Computed values

At the r2SCAN level, a Ga atom (bonded to 4 O; 3.72 Å from the defect) at an O vacancy holding two H (charge 0; as two H on metals; the missing O was bonded to 2 In and 1 Ga; nearest metals Ga at 1.7 Å, In at 2.2 Å, In at 2.2 Å, In at 3.6 Å and Ga at 3.7 Å) in In-Ga-O in the amorphous phase (In:Ga at. ratio 1:1) (remark: not checked against measurements; a learned potential made the glass; with the core hole its sign may differ) shows an initial-state Ga 1s core-level shift (CLS) from the mean Ga binding energy in the defect-free film of -0.07 eV and an initial-state Ga 1s core-level shift (CLS) from the same atom's binding energy in the pristine structure of 0.01 eV.

At the RPBE//r2SCAN+rVV10 level, the etch step *HfF5 + HF(g) → *HfF5-F + H (on 1 O) (HF splitting its H-F bond) on amorphous HfO2 with 6.7 F per nm² (at a site where one Hf atom starts bonded to F at 1.89, F at 2.06, F at 2.09, F at 2.15, F at 2.16, O at 1.96 Å, 1.19 nm² cell) (remark: not checked against measurements; one patch of a glass that a learned potential made; one site of one small amorphous model; the surface is metastable, as it has a lower form) shows a ΔE_ads before reaction (negative if bound) of -0.16 eV and a reaction energy from the separated reactants to the product of -0.18 eV.

At the r2SCAN on r2SCAN+rVV10 geometries level, a surface Re atom (bonded to 9 Re, and to C and Si of the adsorbate; 0.1 Å above the adsorbate-free surface's top heavy atom) beside the adsorbed product of the step SiMe3(NMe2) → SiMe3* + NMe2* on bare Re(0001) (coverage 0.95 per nm²) (remark: the product may have lower forms) shows a ground-state Bader charge of Re of -0.01 e and a Re Bader charge (core-hole state, incl. hole charge) of -0.48 e.

According to r2SCAN, InGaZnO4 in the R3m structure with 25% Sn occupancy of the Zn positions (dopant density 3.1×10²¹ cm⁻³) (Ga and Zn on separate crystal planes, periodically arranged neutral dopants, cell fixed to the undoped r2SCAN one, site point group m, spin-orbit interaction omitted) (remark: not checked against measurements; the host is distorted throughout the cell; another form is close in energy, and other methods may prefer it) has an energy shift of the top of the valence band on doping, with the cores of the host atoms lined up of -0.324 eV, a spectral weight retained by the valence band edge of 53 % and a tin character of the valence band edge of 0.6 %.

According to CCSD(T)//ωB97X-D3(BJ), Cl⁺ fragment ion production via e⁻ + AuCl(PF3) → Au(PF3) + Cl⁺ + 2e⁻ in the gas phase (remark: not checked against measurements) has a 0 K thermochemical threshold energy of 17.40 eV.

At the HSE06 level, As on Ga's site near the interface of HfO2 on GaAs(110) (1.1 Å into the GaAs from interface 2, the lower (110) face of GaAs against HfO2, at a site bonded to 3 As + 1 O) (remark: one site in one model; a metastable level; includes a wider rearrangement of the stack; the defect moves or rebonds away from this site; not converged with the cell's size; this method missed its lab check; includes rebonding) shows a position of the vertical -1 → -2 level above the top of the valence band of GaAs of 1.70 eV, an E_rel (q: -1 → -2, after the vertical transition) of 1.09 eV and an offset ΔQ of the potential energy minima in the configuration coordinate diagram, -1/-2 of 9.0 amu^½ Å.

According to r2SCAN, an O atom (bonded to 3 In and 1 Ga; 2.81 Å from the defect) at an O vacancy holding one H (charge +1; as H on metal; the missing O was bonded to 4 In; nearest metals In at 2.1 Å, In at 2.2 Å, In at 2.6 Å, In at 2.6 Å and In at 3.7 Å) in amorphous In-Ga-Zn-O (In:Ga:Zn = 3:1:1) (remark: such values missed their lab check; a learned potential made the glass) has an electric quadrupole coupling constant C_Q of the O-17 nucleus of -2.89 MHz and an asymmetry parameter η of the electric field gradient tensor of 0.44.

At the DD-PBE0 on HSE06 geometries level, Os_Zr in monoclinic ZrO2 (No. 14) (charge +1, spin 3/2, about C1 symmetry, nucleus: Os with 6 O at 1.90 to 2.04 Å, part of the defect and with the most spin) (remark: transition-metal guests' couplings missed their lab check; the orbital term is left out, and may be large; the isotropic part lacks core polarization) shows an Os-189 anisotropic HFCC b (A∥ = a + 2b) of 5.24 MHz.

At the HSE06 level, a regular As-As bond with added NH near the interface of Al2O3 on As-terminated GaAs(001) (distance from interface 1 1.0 Å, within GaAs, upper (001) face ending in As and adjoining Al2O3) (remark: one site in one model; the defect moves or rebonds away from this site) shows a spin-only total magnetic moment of the supercell, charge state +1 of 1 Bohr magnetons and a Hirshfeld spin on the main spin-bearing atom, As, q = +1 of 0.64 Bohr magnetons.

At the B3LYP-D4/C-PCM level, the first transition state encountered when aqueous F⁻ breaks the Si-O bond of Si(OH)2F-OSi(OH)3 (a cluster representing SiO2) (no further explicit waters, etchant at 1 mol/L, associative path; at this point: Si-F forms) shows a distance between the central Si and the leaving O of 1.629 Å, a magnitude of the imaginary wavenumber of 192 cm⁻¹, an incipient Si–F bond length of 2.305 Å and an attack angle relative to the bond to the leaving group of 86 deg.

According to r2SCAN, P substituting for Al at the coincidence interface of Al3Sc(111) with N-terminated wurtzite AlN(000-1) (one solute atom per 1.16 nm², with AlN strained 3.2% and 3.2% to fit a 4:13 surface-cell match at 13.9° rotation) (remark: not checked against measurements; an idealized interface, with no sites tried inside the AlN; the fracture surfaces are metastable; the conductor would break within itself first) has a substitutional-solute segregation energy to the Al3Sc fracture surface from bulk Al3Sc (negative for favorable segregation) of -2.04 eV.

At the r2SCAN level, a Ga atom (bonded to 5 O; 3.28 Å from the defect) at an O vacancy holding one H (charge -1; as H on metal; the missing O was bonded to 1 In, 2 Ga and 1 Zn; nearest metals Ga at 1.7 Å, Zn at 2.1 Å, In at 2.3 Å, Ga at 2.6 Å and Ga at 3.4 Å) in amorphous In-Ga-Zn-O (In:Ga:Zn = 1:4:1) (remark: not checked against measurements; a learned potential made the glass; metals trap two of the electrons, and in HSE06 such forms are almost never as stable as charge +1; includes a lasting rearrangement of the glass; without the cell's charged background, about 0.2 eV higher per unit of positive charge; with the core hole its sign may differ) shows an initial-state Ga 1s core-level shift (CLS) from the mean Ga binding energy in the defect-free film of -0.02 eV and an initial-state Ga 1s core-level shift (CLS) from the same atom's binding energy in the pristine structure of 0.06 eV.